A surface Si atom (bonded to 3 Si and 4 Ti, and to Al of the adsorbate; 0.6 Å below the adsorbate-free surface's top heavy atom) beside intact adsorbed AlMe3 on bare TiSi2 (001) substrate (C54 phase) (coverage = 0.64/nm2) was studied in r²SCAN+rVV10 (remark: the thin slab distorts; the surface is metastable, as it has a lower form; a bond of the surface opens), where its d_min(Si–Si) equals 2.29 Å, its maximum bond distance r_max(Si–Si) equals 2.37 Å, its min. Si-Ti bond distance equals 2.52 Å, its largest bond length d(Si–Ti) equals 2.93 Å and its silicon–aluminum bond distance to the adsorbate equals 2.58 Å.
Within r²SCAN+rVV10, a surface Si atom (bonded to 3 Si, and to Si of the adsorbate; 0.3 Å below the adsorbate-free surface's top heavy atom) beside reacted Si2Cl6 (split into Cl5Si2 (on Si) and Cl (on Si)) on clean Si(100)-p(2×2) with buckled dimers (coverage = 0.85/nm2) (remark: other products may be lower) is found to have a d_min(Si–Si) of 2.36 Å, a maximum bond distance r_max(Si–Si) of 2.41 Å and a Si–Si_ads bond length of 2.33 Å.
A surface Si atom (bonded to 2 Si and Ge, and to O of the adsorbate; 2.8 Å below the adsorbate-free surface's top heavy atom) beside reacted O2 (inserted into a surface Si-Si bond) on (100) surface of Si0.5Ge0.5 with each dimer capped by OH at silicon and H at germanium, the groups alternating sides along the row (coverage = 0.82/nm2) was studied in r²SCAN+rVV10 (remark: one random arrangement of the alloy; other products may be lower), where its d_min(Si–Si) equals 2.35 Å, its maximum bond distance r_max(Si–Si) equals 2.39 Å, its d_Si-Ge equals 2.38 Å and its silicon–oxygen bond distance to the adsorbate equals 1.69 Å.